Computed values

compound & method & remark & result \\
\hline
Pm-3m LaAlO3(110) on I-42d CuInS2(110) & r2SCAN+rVV10 with HSE06 band edges & - & barrier height for holes going from the film to the substrate -2.42 eV; barrier height for electrons going from the substrate to the film 1.26 eV \\
AuSn(10-10) on top of InGaN$_{2}$(010) [wurtzite (10-10)] & r2SCAN+rVV10 & - & shortest nearest-neighbor distance across the interface 2.15 Å; interface dipole barrier 0.0889 eV \\
Sb(0001) on top of HgI$_{2}$(001) & r2SCAN+rVV10 & - & shortest nearest-neighbor distance across the interface 3.75 Å; interface dipole barrier -0.353 eV \\
I4/mmm Gd2BiO2(001) on F-43m AlSb(100) & r2SCAN+rVV10 with HSE06 band edges & this method failed a lab check: a barrier's change between two metals on one substrate; 4f levels left out & n-type SBH 0.444 eV; p-type SBH 1.11 eV \\
cubic C(100) on top of SrSiO$_{3}$(11-1) & r2SCAN+rVV10 & - & ideal work of separation (W$_{sep}$) 0.754 J m⁻²; shortest nearest-neighbor distance across the interface 1.22 Å; interface dipole barrier 0.189 eV \\
Fm-3m Fe3Al(111) on R-3m NiBr2(0001) & r2SCAN+rVV10 & this method failed a lab check: work of separation & ideal work of separation (W$_{sep}$) 0.816 J m⁻² \\
monoclinic HfZrO$_{4}$(10-2) [ferroelectric hafnia (210)] on top of BiTaO$_{4}$(010) & r2SCAN+rVV10 & - & ideal work of separation (W$_{sep}$) 1.42 J m⁻²; shortest nearest-neighbor distance across the interface 2.05 Å; interface dipole barrier 1.34 eV \\
Al(111) on top of Li$_{2}$CN$_{2}$(101), fit 2 & r2SCAN+rVV10 & - & shortest nearest-neighbor distance across the interface 2.07 Å; interface dipole barrier 1.86 eV \\
W(110) coating on VN(110) & r2SCAN+rVV10 & - & separation work 4.43 J m⁻²; work of adhesion (lesser of the work of separation and twice the metal surface energy) 4.43 J m⁻²; contact angle (CA) 82.4 deg; interfacial distance 1.62 Å \\
As$_{2}$O$_{5}$(100)/InP(100) stack & r2SCAN+rVV10 with HSE06 band edges & - & barrier height for holes going from the film to the substrate -3.19 eV; barrier height for electrons going from the substrate to the film -0.785 eV \\
CaZn$_{2}$P$_{2}$(0001) on top of AlAs(111)A & r2SCAN+rVV10 & - & ideal work of separation (W$_{sep}$) 1.30 J m⁻²; shortest nearest-neighbor distance across the interface 2.41 Å; interface dipole barrier -0.392 eV \\
Rb$_{2}$PbCl$_{6}$(110)/BaSnO$_{3}$(110) stack & r2SCAN+rVV10 with HSE06 band edges & - & barrier height for holes going from the film to the substrate -0.940 eV; barrier height for electrons going from the substrate to the film -1.25 eV \\